Simulation summary

Q: What does r²SCAN+D3(BJ) give for an ultrathin sheet of α-zirconium nitride bromide (1 layer)?
A: The cleaving energy is 0.2 J m⁻².

Task: estimate the PBE+D3(BJ) result for an ultrathin sheet of ordered In₀.₅Ga₀.₅Se [R3m] (2 layers).
Answer: cleaving energy 0.3 J m⁻²

Task: estimate the PET-MAD-S 1.6+D3(BJ) (machine-learned potential) result for a sheet of MoSSe [P-3m1] (1 layer).
Answer: cleaving energy 0.4 J m⁻²

Q: What does DFT-LDA give for an ultrathin sheet of WSeTe [R3m] (2 layers)?
A: The cleaving energy is 0.3 J m⁻².

Q: What does r²SCAN+D4 give for a sheet of BiSbTe3 [R-3m] (1 layer)?
A: The cleaving energy is 0.3 J m⁻².

Task: estimate the PBE+D3(BJ) result for an ultrathin sheet of antimony selenide [Pnma] (2 layers).
Answer: cleaving energy 0.6 J m⁻²

Task: estimate the PBE+D3(BJ) result for an ultrathin sheet of niobium disulfide [P6₃mc] (2 layers).
Answer: cleaving energy 0.6 J m⁻²

Task: estimate the PET-OMAD-S+D3(BJ) (machine-learned potential) result for an ultrathin sheet of Sb₂STe₂ [R3m] (1 layer).
Answer: cleaving energy 0.8 J m⁻²

Q: What does PBE+D3(BJ) give for an ultrathin sheet of NbWMoS₆ [Cm] (2 layers)?
A: The cleaving energy is 0.6 J m⁻².

Task: estimate the r²SCAN+D3(BJ) result for a sheet of Sn2S3Se [C2/m] (1 layer).
Answer: cleaving energy 0.3 J m⁻²

Task: estimate the DFT-LDA result for an ultrathin sheet of 2H-molybdenum ditelluride [P6₃/mmc] (4 layers).
Answer: cleaving energy 0.2 J m⁻²

Task: estimate the PBE+D3(BJ) result for an ultrathin sheet of WMoSe₃Te [Pmn2₁] (2 layers).
Answer: cleaving energy 0.6 J m⁻²